Calculated properties

When ZnAg₂SiO₄ (Pc) is calculated with the study of doping limits (r2SCAN, against HSE06's band edges), the p-type doping limit above the VBM is 0.85 eV, the n-type doping limit below the conduction band minimum is 0.15 eV and the minimum of the electron and hole doping limits is 0.15 eV.
We ran r2SCAN+rVV10 on the (010) surface of Li3TlGa2O6 (Cmc21) and found that its ionization potential (semilocal DFT) is 5.90 eV and its semi-local DFT electron affinity (EA) is 4.48 eV.
When the (101̄2) facet of GaPd₂Y (P6₃/mmc) is calculated with PBEsol, the work function Φ is 3.78 eV.
We ran r2SCAN+rVV10 on Zn₂Ge₃As₂Te (P4̄m2) and found that its formation energy per atom is -0.21 eV per atom.
When Ni₂₃Li₂O₂₄ (R3̄m) is calculated with r2SCAN+U, the calculated direct band gap is 3.53 eV.
We ran r2SCAN+D4 on HfS₂ (hafnium disulfide) (P6₃mc) and found that its formation energy per atom is -1.81 eV per atom.
When ZrAs₂ (zirconium diarsenide) (P4/nmm) is calculated with r²SCAN, the rigidity modulus is 52 GPa and the E-modulus is 136 GPa.
When the (310) facet of Pt₂NiHf₃ (C2/c) (no spin) is calculated with r²SCAN, the work function Φ is 4.12 eV.
We ran r²SCAN on the (105) facet of In₂Cu₂Ba₃O₅Se₂ (I4/mmm) and found that its E_surf is 0.69 J/m².
We ran r2SCAN+rVV10 on the (11-20) surface of Sc6CoTe2 (P-62m) and found that its E_surf is 1.09 J/m².
We ran r2SCAN+rVV10 on CsSc15In14Hf6Se42 (R-3) and found that its volume per atom is 27.6 Å^3/atom.
We ran HSE06 with spin-orbit coupling where it matters, over all directions on calcite-type gallium borate and found that its conduction-band effective mass is 0.59 m0.
We ran r2SCAN+rVV10 on Nb2TeSe3I4 (Cm) and found that its density is 5.66 g/cc, its energy above the convex hull of competing phases is 10 meV atom⁻¹ and its cohesive energy E_c is 3.63 eV per atom.
When Ni₁₅O₁₆ (R3̄m) is calculated with r²SCAN, the volume per atom is 9.2 Å^3/atom.
We ran r²SCAN on Hf2TiOs2Au2 (I4/mmm) and found that its volume per atom is 17.1 Å^3/atom.
We ran r²SCAN on Al₄Si₃O₁₂ (I4̄2d) and found that its formation energy per atom is -3.16 eV per atom.
When CaCu2O4 (P4/mnc) is calculated with r²SCAN, the formation energy per atom is -1.35 eV per atom.
When CaV3O8 (C2/m) is calculated with HSE06, the calculated direct band gap is 2.65 eV, the density is 3.31 g/cc and the energy above the convex hull of competing phases is 18 meV atom⁻¹.
When TiW2Au (P4/nmm) is calculated with r²SCAN (remark: the magnetic order is undecided), the largest atom-resolved magnetic moment is 0.93 μ_B, the μ_0M is 0.13 T, the magnitude of the spin polarization at the Fermi level is 8 % and the energy gain of the FM state over the most stable alternative spin configuration is -1 meV per magnetic atom.
When the (131̄) facet of Mo₇Hf (C2/m) is calculated with r²SCAN, the work function Φ is 3.78 eV.
When the (011̄2) facet of ordered MgHf₀.₂₅Ti₀.₇₅N₂ (R3̄m) (slab: large) is calculated with the study of adsorption in HSE06+D4 (starting from r2SCAN+rVV10's structures) (remark: on one of two sides that nearly tie), the energy of adsorption of CO from the D4-corrected HSE06 hybrid functional is -0.83 eV.
When Cs2WO4 (Pnma) is calculated with r²SCAN, the volume per atom is 23.5 Å^3/atom.
We ran r²SCAN on the (010) facet of W₈Nb₂TiCsSi₂₂N₄₄ (Pm) and found that its E_surf is 0.07 J/m².
When the (100) facet of PdAsSe (P2₁3) is calculated with RPBE, the H adsorption energy (RPBE) is 0.17 eV.
When Zr₈C₅O₄ (Immm) is calculated with r²SCAN, the net magnetization is 0.00 Bohr magnetons per atom.
We ran HSE06 on BeCdTe₂ (Pna2₁) and found that its calculated band gap is 2.68 eV.
We ran the study of doping limits (r2SCAN, against HSE06's band edges) on La2O2Te (I4/mmm) and found that its p-type doping limit above the VBM is -0.29 eV and its n-type doping limit below the conduction band minimum is -0.74 eV.
We ran r²SCAN on PtNa₂Se₂ (Cmc2₁) and found that its formation energy per atom is -0.97 eV per atom.
We ran r²SCAN on Ga₂Rh₂NiMn (Immm) and found that its rigidity modulus is 65 GPa and its E-modulus is 174 GPa.
We ran r²SCAN on the (221) surface of Gd3ScO6 (Cmc21) and found that its E_surf is 1.14 J/m².
When the (001) facet of Ru₂PrSi₂ (I4/mmm) is calculated with r²SCAN, the work function Φ is 2.08 eV.
When the (010) facet of AlBeZnPN₄ (Pc) is calculated with r²SCAN, the ionisation energy is 5.54 eV.